Simulation summary

compound & symmetry & case & experiment & functional & remark & computed minimum direct band gap [eV] \\
\hline
orthorhombic GeSc2Se2Te2 & Imm2, #44 & - & - & PBEsol & - & 0.204 \\
B1 ZnO & - & - & ZnO (wurtzite, P63mc): band gap = 3.2 eV & HSE06@PBE & - & 3.848 \\
pseudobrookite-type MgTi2O5 & - & (010) facet, 9.8 Å thick & bulk MgTi2O5 (pseudobrookite, Cmcm): band gap = 3.4 eV & PBEsol & - & 2.646 \\
theta-Al2O3 & - & - & Al2O3 (α, R-3c): band gap = 8.8 eV (direct) & HSEsol & - & 6.667 \\
Pb3Sn2S5 & C2/m & (010) surface, 5.8 Å film & - & PBE0@PBE & - & 2.987 \\
rhombohedral CdInAlO4 & R3m, #160 & (11-20) facet, 5.0 Å thick & - & WC & - & 0.892 \\
AlAs & - & (10-10) film, about 14 Å thick, with Sb for the outermost As & - & PBE+D3(BJ) & - & 0.845 \\
tetragonal ordered Zr0.5Hf0.5Se2 & I-4m2, #119 & - & - & HSE06 & doubtful: the step to a band edge, which was taken from another method's bands, may not hold here & 0.646 \\